[r²SCAN+rVV10 with HSE06 band edges] monolayer WSe2 on Ir(110) (remark: this method failed a lab check: a barrier's change between two contacts, against spectra): electron barrier = 0.947 eV, hole barrier = 0.802 eV